Computed values

Within RPBE, the Σ5 (210)[001] symmetric tilt CSL boundary in L1₂ Al3Sc with Sc substituted by Mg (areal solute density 1/1.12 nm⁻²) (remark: not checked against measurements) is found to have a segregation energy from a substitutional site in bulk Al3Sc (negative if bound) (most stable site) of -0.46 eV.